Computed values

Cu3Ag in Pmmm by DFT-r2SCAN -> real part of the dielectric function at 633 nm -11, Im(ε) at 633 nm 6.4
Ru₃BaGe₆ in Cmcm by DFT-r2SCAN -> real part of the dielectric function at 633 nm 11, Im(ε) at 633 nm 14
Hf2Si in Pnma by DFT-r2SCAN -> real part of the dielectric function at 633 nm 5.5, Im(ε) at 633 nm 22
Mn₂U in Fd-3m by DFT-r2SCAN -> real part of the dielectric function at 633 nm -7.6, Im(ε) at 633 nm 29
Y5ZnAl4 in P4/mmm by DFT-r2SCAN -> real part of the dielectric function at 633 nm -1.2, Im(ε) at 633 nm 32
InPtRh₂ in I4/mmm by DFT-r2SCAN -> real part of the dielectric function at 633 nm -9.0, Im(ε) at 633 nm 33
MgMnRu2 in P4/mmm by DFT-r2SCAN -> real part of the dielectric function at 633 nm -1.9, Im(ε) at 633 nm 32
Mg₂B in R3m by DFT-r2SCAN -> real part of the dielectric function at 633 nm -26, Im(ε) at 633 nm 22
MgCuAl in Fmmm by DFT-r2SCAN -> real part of the dielectric function at 633 nm -15, Im(ε) at 633 nm 30
Pt₂Ge₃ in R-3c by DFT-r2SCAN -> real part of the dielectric function at 633 nm 0.22, Im(ε) at 633 nm 21
Ag₂SbSe₂S in Cmc2₁ by r²SCAN+rVV10 -> real part of the dielectric function at 633 nm 6.6, Im(ε) at 633 nm 1.4
Rh₃BaGeB in Cmcm by DFT-r2SCAN -> real part of the dielectric function at 633 nm 2.8, Im(ε) at 633 nm 18
AlGa₁₅Mg₄ in P4/mmm by DFT-r2SCAN -> real part of the dielectric function at 633 nm -50, Im(ε) at 633 nm 21
In₂Ag₈Cu in C2/m by DFT-r2SCAN -> real part of the dielectric function at 633 nm -16, Im(ε) at 633 nm 9.1
Zr3Cu4Zn4 in Immm by DFT-r2SCAN -> real part of the dielectric function at 633 nm -9.4, Im(ε) at 633 nm 20
ZnPt₂NiSc₂ in Ibam by DFT-r2SCAN -> real part of the dielectric function at 633 nm -2.6, Im(ε) at 633 nm 24
Al₅Si in P-62m by DFT-r2SCAN -> real part of the dielectric function at 633 nm -66, Im(ε) at 633 nm 22
Zn₂Ca₃Sb₄ in C2/m by r²SCAN+rVV10 -> real part of the dielectric function at 633 nm 18, Im(ε) at 633 nm 6.1
Zn₂Rh₄FeZr in P4/mmm by DFT-r2SCAN -> real part of the dielectric function at 633 nm 8.1, Im(ε) at 633 nm 25
Pt in Im-3m by DFT-r2SCAN -> real part of the dielectric function at 633 nm -26, Im(ε) at 633 nm 15
FeMnHf in Imma by DFT-r2SCAN -> real part of the dielectric function at 633 nm 6.1, Im(ε) at 633 nm 30
Sn₂Mg₅Ca in Immm by DFT-r2SCAN -> real part of the dielectric function at 633 nm 4.9, Im(ε) at 633 nm 30
Sc2PdAu in Fm-3m by DFT-r2SCAN -> real part of the dielectric function at 633 nm -4.4, Im(ε) at 633 nm 5.1
Y₆As₅F in C2/m by DFT-r2SCAN -> real part of the dielectric function at 633 nm 8.8, Im(ε) at 633 nm 3.6
CrRhAl5 in P4/mmm by DFT-r2SCAN -> real part of the dielectric function at 633 nm 2.1, Im(ε) at 633 nm 20
Zr₄CaS₈ in C2/m by DFT-r2SCAN -> real part of the dielectric function at 633 nm 6.2, Im(ε) at 633 nm 0.27
AlInPd₄La₂ in P-3m1 by DFT-r2SCAN -> real part of the dielectric function at 633 nm -3.8, Im(ε) at 633 nm 8.8
Ag₅Cu₂Ca₄ in P2/m by DFT-r2SCAN -> real part of the dielectric function at 633 nm -12, Im(ε) at 633 nm 11
Ni₇V in Fm-3m by DFT-r2SCAN -> real part of the dielectric function at 633 nm -18, Im(ε) at 633 nm 29
IrZr₆P₂ in P-62m by DFT-r2SCAN -> real part of the dielectric function at 633 nm -2.4, Im(ε) at 633 nm 24
Au₃BaGe in P4/nmm by DFT-r2SCAN -> real part of the dielectric function at 633 nm -2.1, Im(ε) at 633 nm 16
Bi₂Sn₂Sr in P2₁/m by r²SCAN+rVV10 -> real part of the dielectric function at 633 nm -11, Im(ε) at 633 nm 27